Simulation summary

Compound & Symmetry & Case & Theory & Remark & Phonon thermal conductivity parallel to the c-axis at T = 300 K [W/mK] \\
\hline
ZnInGaO4 & R3m & P on In's site, ordered model, charge +2, no free-carrier scattering, 1e20 defects/cm³ & r2SCAN + T-matrix and Boltzmann transport & this method missed its lab check on dopants that give free carriers; the defect's scattering is probably a little low; the real, disordered material conducts heat much less well & 14.3 \\